Computed values

When Mg2 P1 Te2 (P63/mmc, no. 194) is calculated with PET-OMat-S (machine-learned potential) (remark: doubtful: it includes the strain energy of another functional's geometry), the formation energy is -0.25 eV per atom.